First-principles data

CaMg2Si2 (calcium magnesium silicide) (space group I4/mmm, no. 139); r2SCAN; Ca 3d projected DOS at the Fermi level (states/eV per Ca atom) 0.27; Si 3p projected DOS at the Fermi level (states/eV per Si atom) 0.32
CsCuNpTe3 (cesium copper neptunium telluride) (space group Cmcm, no. 63); r2SCAN+rVV10; electron DOS mass m_de 7.0 mₑ; effective density of states in the conduction band at 300 K 4.7e+20 cm^-3; gap to the next-higher conduction band in the same spin channel 0.00 eV; effective hole mass 1.5 mₑ; hole DOS mass m_dh 2.7 mₑ; effective density of states in the valence band at 300 K 1.1e+20 cm^-3
Zn3Ga6Sn (space group Cmc21); r2SCAN; maximum ρλ over the transport axes 20.7 ×10⁻¹⁶ Ω m²
La2In3SnTe6 (lanthanum indium tin telluride) (space group C2/m, no. 12); r2SCAN+rVV10; mean atomic volume 34.3 A^3/atom
Ta5AlB2 (tantalum aluminum boride) (space group I4/mcm, no. 140); r2SCAN; unscreened Drude plasma energy 3.05 eV; lowest of the three principal unscreened plasma energies 2.79 eV; lowest plasmon energy ħω_pl 21.63 eV; percentage of solar radiation absorbed by an opaque slab 47 %; visible transmittance T_vis at a film thickness of 10 nm 25 %; width of the hyperbolic frequency range 0.00 eV
InPuCl4 (indium plutonium chloride) (space group C2/c, no. 15); r2SCAN+U; mean atomic volume 32.2 A^3/atom
UCdBi2 intermetallic (space group P4/mmm, no. 123); r2SCAN+rVV10; real part of the dielectric constant at a wavelength of 633 nm -5.4; imaginary part of the dielectric function at 633 nm 17
MnIn2Br4 (manganese indium bromide) (space group Fddd, no. 70); r2SCAN+U+rVV10; valence-band separation E_v1 − E_v2 within the VBM spin channel 0.00 eV
Li3Fe4CrO8 (lithium iron chromium oxide) (space group C2/m, no. 12); r2SCAN+U; electron DOS mass m_de 3.6 mₑ; effective density of states in the conduction band at 300 K 1.7e+20 cm^-3; gap to the next-higher conduction band in the same spin channel 0.12 eV; separation between the spin-up and spin-down conduction band minima 2.26 eV; effective hole mass 2.4 mₑ; hole DOS mass m_dh 2.0 mₑ
Ca2UHfN4 (calcium uranium hafnium nitride) (space group P2/m, no. 10); r2SCAN; mean atomic volume 14.0 A^3/atom
Mn6O5F7 (space group P1, no. 1); r2SCAN+U shifted to the HSE06 gap; static index of refraction (electronic only) 2.13; high-frequency dielectric constant 4.55; refractive index at 589 nm 2.71; Δn (long-wavelength limit) 0.391; optical anisotropy Δn (589 nm) 1.385; photon energy at which the direct absorption coefficient reaches 1 μm⁻¹ 2.00 eV
La8Co3Ru (space group Cm); r2SCAN; 44 component of the elastic stiffness tensor in Voigt notation 15.3 GPa; 55 component of the elastic stiffness tensor in Voigt notation 14.1 GPa; 66 component of the elastic stiffness tensor in Voigt notation 14.2 GPa; 15 component of the elastic stiffness tensor in Voigt notation -1.0 GPa; 25 component of the elastic stiffness tensor in Voigt notation 0.6 GPa; 35 component of the elastic stiffness tensor in Voigt notation 1.4 GPa
Y2MgCu4Ga3 (space group P-4m2); r2SCAN; mean Bader atomic volume of yttrium 16.4 Å3; mean Bader atomic volume of magnesium 6.4 Å3; mean Bader atomic volume of copper 19.1 Å3; mean Bader atomic volume of gallium 19.5 Å3
Fr3K2H5 (francium potassium hydride) (space group C2/m, no. 12); r2SCAN+rVV10; m* of holes at 4° from the c-axis 0.47 mₑ; m*_h,b 0.99 mₑ; effective mass of holes at 4° to the bc-plane normal 1.4 mₑ
GdNi2P2 (space group I4/mmm); r2SCAN; electron occupation of the 5d subshell per gadolinium atom 2.4; electron occupation of the 4f subshell per gadolinium atom 7.1; normalized first moment of the occupied Gd 4f projected density of states about E_F -5.22 eV; electron occupation of the 3d subshell per nickel atom 8.9; normalized first moment of the occupied Ni 3d projected density of states about E_F -2.46 eV; electron occupation of the 3p subshell per phosphorus atom 3.7
Mn3O5 (manganese oxide) (space group P-1, no. 2); r2SCAN+U; d(log moment)/d(log volume) 0.28; B 153 GPa
TlPmMgBr6 (thallium promethium magnesium bromide) (space group P-31c, no. 163); r2SCAN+rVV10; nearest-neighbour bond length d(Mg–Br) 2.68 Å; nearest-neighbour bond length d(Pm–Br) 2.87 Å; nearest-neighbour bond length d(Tl–Br) 3.26 Å
Tl2C2O4 (thallium(I) oxalate) (space group P21/c, no. 14); r2SCAN; in-plane conduction-band effective mass 1.4 mₑ; electron DOS mass m_de 2.7 mₑ; effective density of states in the conduction band at 300 K 1.1e+20 cm^-3; energy difference between the first and second conduction bands 0.33 eV; effective hole mass 1.8 mₑ; effective hole mass in the layer plane 2.2 mₑ
NaCoInF6 (space group P-31c); r2SCAN+U; mean Bader atomic volume of sodium 8.4 Å3; mean Bader atomic volume of cobalt 9.3 Å3; mean Bader atomic volume of indium 11.4 Å3; mean Bader atomic volume of fluorine 15.5 Å3
La3Rh2Sn4 intermetallic (space group C2/m, no. 12); r2SCAN; La 5d projected DOS at the Fermi level (states/eV per La atom) 0.86; La 4f projected DOS at the Fermi level (states/eV per La atom) 0.069; Rh 4d projected DOS at the Fermi level (states/eV per Rh atom) 0.48; Sn 5s projected DOS at the Fermi level (states/eV per Sn atom) 0.028; Sn 5p projected DOS at the Fermi level (states/eV per Sn atom) 0.31
CuHfZrS4 (copper hafnium zirconium sulfide) (space group Imma, no. 74); r2SCAN; reflectance at 450 nm 30 %; reflectance at 550 nm 37 %; reflectance at 633 nm 37 %; reflectance at 650 nm 36 %
TlGeBrF2 (space group P21/m, no. 11); r2SCAN+rVV10; nearest-neighbour bond length d(Ge–F) 1.83 Å; nearest-neighbour bond length d(Ge–Br) 2.63 Å; nearest-neighbour bond length d(Tl–F) 2.76 Å
AlTa2O6 (aluminum tantalum oxide) (space group P42/mnm, no. 136); r2SCAN; electron DOS mass m_de 5.5 mₑ; effective density of states in the conduction band at 300 K 3.2e+20 cm^-3; gap to the next-higher conduction band in the same spin channel 0.12 eV; effective hole mass 2.3 mₑ; hole DOS mass m_dh 6.5 mₑ; effective density of states in the valence band at 300 K 4.2e+20 cm^-3
L10 CrPt; r2SCAN; compression modulus 197 GPa
Ce3InS6 (cerium indium sulfide) (space group P21212, no. 18); r2SCAN; m_h* (∥ c) 16 mₑ
Cd5GeCl12 (space group C2/m, no. 12); r2SCAN+rVV10 shifted to the HSE06 gap; RI (λ = 589 nm, ⊥ ab plane) 1.93; refractive index n_b at 589 nm 1.98; refractive index n_a at 589 nm 1.98
YPdCu4 intermetallic (space group F-43m, no. 216); r2SCAN; ε″ (interband, 3 eV) 10; ε″ (interband, 5 eV) 8.5
Ba3CaU2S9 (barium calcium uranium sulfide) (space group P-3m1, no. 164); r2SCAN+rVV10; occupied S 3p band centre relative to the VBM -2.11 eV
Tl3NpF8 (thallium neptunium fluoride) (space group Pm-3m, no. 221); r2SCAN; electron DOS mass m_de 7.0 mₑ; effective density of states in the conduction band at 300 K 4.6e+20 cm^-3; gap to the next-higher conduction band in the same spin channel 0.37 eV; effective hole mass 4.1 mₑ; hole DOS mass m_dh 5.6 mₑ; effective density of states in the valence band at 300 K 3.4e+20 cm^-3
RhPt6Cu intermetallic (space group P4/mmm, no. 123); r2SCAN; nearest-neighbour bond length d(Pt–Cu) 2.73 Å; distance between nearest platinum atoms 2.73 Å; nearest-neighbour bond length d(Rh–Pt) 2.75 Å
BaZr(PO4)2 (space group P-3, no. 147); r2SCAN; mean atomic volume 14.6 A^3/atom
HoCoB5O10 (space group P21/c, no. 14); r2SCAN+U; 46 component of the elastic stiffness tensor in Voigt notation -16.5 GPa